Computed values

| formula | symmetry | system | theory | unit-cell parameter a [Å] | lattice constant b [Å] | c-axis lattice parameter [Å] | avg. dopant–NN distance (8 neighbors) [Å] | relative change in mean atomic volume [%] |
|---|---|---|---|---|---|---|---|---|
| ordered W0.375Mo0.625 | Pmm2, #25 | chromium substituting for molybdenum (site 4 of 5), 20% Cr substitution | DFT-r2SCAN | 3.127 | 4.419 | 8.832 | 2.683 | -3.068 |